DFT results

Q: What does PBE give for CaHfNi4Si4 (space group C2/m) (+1% uniaxial strain along [100])?
A: The density of states within about 0.2 eV of the Fermi energy is 0.631 states/eV per atom.

Task: estimate the PBE result for CoNiSnS4 (space group Cm).
Answer: density of states within about 0.2 eV of the Fermi energy 0.367 states/eV per atom

Task: estimate the LDA result for TlAg3O2 (space group R-3m) (at 7.5 GPa).
Answer: density of states within about 0.2 eV of the Fermi energy 0.054 states/eV per atom

Q: What does PBEsol give for Pd$_4$ZrEuAs$_2$ (space group R$\bar{3}$m) (pressure: 2 GPa) (remark: doubtful)?
A: The density of states within about 0.2 eV of the Fermi energy is 0.615 states/eV per atom and the degree of spin polarisation around E$_F$ is 64.44 %.

Q: What does LDA give for WVS4 (space group P-6m2) (+3% biaxial strain in the (10-10) plane)?
A: The density of states within about 0.2 eV of the Fermi energy is 0.506 states/eV per atom, the degree of spin polarisation around E$_F$ is -7.50 % and the maximum local spin moment is 0.155 μ_B.

Q: What does PBE give for ZrN (space group P63/mmc) (-1% uniaxial strain along [1-100])?
A: The density of states within about 0.2 eV of the Fermi energy is 0.278 states/eV per atom, the E$_{strain}$ is 1.685 meV atom⁻¹ and the stress along the uniaxial loading direction (positive for tension) is -4.216 GPa.

Q: What does PBE give for ScBSe$_3$ (space group I$\bar{4}$m2) (+3% equibiaxial strain in (001), other strain components zero) (remark: doubtful)?
A: The density of states within about 0.2 eV of the Fermi energy is 0.213 states/eV per atom.

Task: estimate the RPBE result for Cd$_2$Sc (space group Fd$\bar{3}$m).
Answer: density of states within about 0.2 eV of the Fermi energy 1.098 states/eV per atom

Task: estimate the PBE result for TaCrMoC3 (space group P3m1) (-2% biaxial strain in the (0001) plane).
Answer: density of states within about 0.2 eV of the Fermi energy 0.486 states/eV per atom, degree of spin polarisation around E$_F$ 4.89 %, maximum local spin moment 1.437 μ_B, E$_{strain}$ 13.05 meV atom⁻¹ and mean in-plane stress σ$_∥$ (positive = tensile) -10.53 GPa

Q: What does PBEsol give for MoCo2 (space group Fd-3m)?
A: The density of states within about 0.2 eV of the Fermi energy is 1.681 states/eV per atom, the degree of spin polarisation around E$_F$ is -17.58 %, the Hill shear modulus is 138.3 GPa, the VRH Young's modulus is 354.7 GPa, the elastic constant C$_{11}$ is 437.3 GPa and the elastic constant C$_{12}$ is 188.1 GPa.

Task: estimate the LDA result for SiGe (space group I-4m2).
Answer: density of states within about 0.2 eV of the Fermi energy 0.357 states/eV per atom and Fermi velocity averaged over the Fermi surface 13.38 10⁵ m/s

Task: estimate the PBE result for B1 indium arsenide.
Answer: density of states within about 0.2 eV of the Fermi energy 0.608 states/eV per atom, Fermi velocity averaged over the Fermi surface 7.958 10⁵ m/s, Hill shear modulus 24.47 GPa, VRH Young's modulus 64.79 GPa, elastic constant C$_{11}$ 123.7 GPa and elastic constant C$_{12}$ 30.10 GPa
When InAs (F-43m) is measured, the shear modulus is 28 GPa and the Young's modulus is 74 GPa.

Task: estimate the PBEsol result for Pd$_2$CaSi$_2$ (space group I4/mmm) (lattice parameters set to EuPd$_2$Si$_2$ values).
Answer: density of states within about 0.2 eV of the Fermi energy 0.518 states/eV per atom

Q: What does PBE+D3(BJ) give for Ga$_3$InTe$_4$ (space group P3m1) (biaxial ε$_∥$ = +4.5%, (0001) plane) (remark: doubtful)?
A: The density of states within about 0.2 eV of the Fermi energy is 0.027 states/eV per atom.

Task: estimate the PBEsol result for NiVHf$_2$Si$_4$ (space group Pm).
Answer: density of states within about 0.2 eV of the Fermi energy 0.487 states/eV per atom

Q: What does PBE give for NiRuHf$_2$Si$_2$ (space group R$\bar{3}$m) (pressure: 1.5 GPa)?
A: The density of states within about 0.2 eV of the Fermi energy is 0.270 states/eV per atom.

Q: What does PBEsol give for tantalum phosphide (TaP) (space group P$\bar{6}$m2) (lattice parameters set to MoP values)?
A: The density of states within about 0.2 eV of the Fermi energy is 0.151 states/eV per atom, the Fermi velocity averaged over the Fermi surface is 4.744 10⁵ m/s, the free-carrier plasma energy averaged over all directions is 2.522 eV, the free-carrier plasma energy in the ab plane is 2.284 eV, the ω$_p$ ∥ c is 2.941 eV and the product of resistivity and electron mean free path, averaged over directions is 39.23 10⁻¹⁶ Ω m².

Task: estimate the TPSS result for bcc silver.
Answer: density of states within about 0.2 eV of the Fermi energy 0.287 states/eV per atom and Fermi velocity averaged over the Fermi surface 13.73 10⁵ m/s

Q: What does PBEsol give for Mo2RhPt (space group P3m1)?
A: The density of states within about 0.2 eV of the Fermi energy is 1.089 states/eV per atom.

Q: What does r²SCAN give for MoHfN$_2$ (space group P$\bar{6}$m2)?
A: The density of states within about 0.2 eV of the Fermi energy is 0.231 states/eV per atom and the Fermi velocity averaged over the Fermi surface is 2.235 10⁵ m/s.

Task: estimate the LDA result for MoGe (space group P213).
Answer: density of states within about 0.2 eV of the Fermi energy 0.759 states/eV per atom

Task: estimate the PBEsol result for beryllium silicon nitride (BeSiN$_2$) (space group P$\bar{6}$m2).
Answer: density of states within about 0.2 eV of the Fermi energy 0.108 states/eV per atom

Q: What does RPBE give for TiZrSe$_4$ (space group I$\bar{4}$m2)?
A: The density of states within about 0.2 eV of the Fermi energy is 0.266 states/eV per atom.

Task: estimate the PBEsol result for niobium arsenide (NbAs) (space group P$\bar{6}$m2).
Answer: density of states within about 0.2 eV of the Fermi energy 0.197 states/eV per atom

Task: estimate the PBE result for WZrS$_2$ (space group Pmm2).
Answer: density of states within about 0.2 eV of the Fermi energy 0.545 states/eV per atom and Fermi velocity averaged over the Fermi surface 4.630 10⁵ m/s

Q: What does WC give for tantalum digermanide (TaGe$_2$) (space group P6$_2$22)?
A: The density of states within about 0.2 eV of the Fermi energy is 0.362 states/eV per atom.

Q: What does r²SCAN give for a 2D slab of TaCrSe$_4$?
A: The density of states within about 0.2 eV of the Fermi energy is 0.207 states/eV per atom, the degree of spin polarisation around E$_F$ is 0.48 % and the maximum local spin moment is 2.880 μ_B.

Task: estimate the PBE result for ZrSi$_3$C$_4$ (space group Pm) (pressure: 3 GPa).
Answer: density of states within about 0.2 eV of the Fermi energy 0.239 states/eV per atom

Task: estimate the LDA result for SnInAg$_6$ (space group P4/mmm) (uniaxial strain ε = +2% along [001]).
Answer: density of states within about 0.2 eV of the Fermi energy 0.305 states/eV per atom

Task: estimate the PBEsol result for AuPt (space group P$\bar{6}$m2).
Answer: density of states within about 0.2 eV of the Fermi energy 0.518 states/eV per atom, Fermi velocity averaged over the Fermi surface 7.129 10⁵ m/s, Hill shear modulus 55.76 GPa, VRH Young's modulus 154.6 GPa, energy relative to the CuPt-type phase 27.20 meV atom⁻¹ and Poisson's ratio from the Hill-averaged bulk and shear moduli 0.387

Task: estimate the LDA result for NbVSe$_4$ (space group P$\bar{6}$m2) (+1.6% equibiaxial strain in (0001), other strain components zero).
Answer: density of states within about 0.2 eV of the Fermi energy 0.752 states/eV per atom, degree of spin polarisation around E$_F$ -17.33 % and maximum local spin moment 0.780 μ_B

Q: What does LDA give for MoNbCN (space group C2)?
A: The density of states within about 0.2 eV of the Fermi energy is 0.173 states/eV per atom.